| crystal | space group | case | theory | remark | work function φ [eV] |
|---|---|---|---|---|---|
| (10-10) Sc₂Hf₃N₄ surface | P-3m1, no. 164 | 11.0 Å slab | SG4 | - | 3.6 |
| MgIn₃Sn₂ | - | film, in (010) orientation,, ca. 14 Å thick, in the ordered crystal's own setting, outermost Sn sites occupied by Ga | TM | - | 4.1 |
| (10-10) Ni₃Cu₅In₄ surface | P-3m1, no. 164 | 7.4 Å slab | DFT-PBEsol | - | 4.5 |
| (10-10) Ta₂W₉Mo surface | P-3m1, no. 164 | 11.6 Å slab | r²SCAN+D3(BJ)-ATM | - | 4.2 |
| (100) MgGa₂Al₂ surface | I4/mmm, no. 139 | 4.1 Å slab | r²SCAN+SOC | doubtful | 4.2 |
| (100) SrNi₂Ga₂ surface | P4/nmm, no. 129 | 6.3 Å slab | DFT-PBEsol | - | 3.6 |
| (100) Ca₆ZnGa surface | I4/mmm, no. 139 | 7.8 Å slab | DFT-PBEsol | - | 3.0 |
| (100) RhGa₃ surface | P4₂/mnm, no. 136 | 12.9 Å slab | hybrid DFT (HSE06) | - | 4.6 |
| (10-10) Ni₃Au₂CuSn₆ surface | P-3m1, no. 164 | 3.5 Å slab | DFT (LDA) | - | 4.5 |
| (101) Sc₄ZrAg surface | P4/mmm, no. 123 | 9.3 Å slab | DFT-PBEsol | - | 3.3 |
| (010) Ba₂ZnAl₂ surface | Immm, no. 71 | 13.7 Å slab | EV93 | - | 2.8 |
| (100) FePd₆Zn₅ surface | C2/m, no. 12 | 6.5 Å slab | DFT (r2SCAN) | - | 4.7 |
| YScAg4 | P4/mmm | (101) surface, 10.0 Å film | r²SCAN+rVV10 | - | 4.3 |
| (010) LaPd₈In₂ surface | P-1, no. 2 | 18.5 Å slab | AM05 | - | 4.3 |
| UPS | P4/nmm | (100) surface, 3.7 Å film | LDA+SOC | - | 4.5 |
| (100) LaPdZnGe₂ surface | I-4m2, no. 119 | 4.2 Å slab | MS-PBEl | doubtful | 3.9 |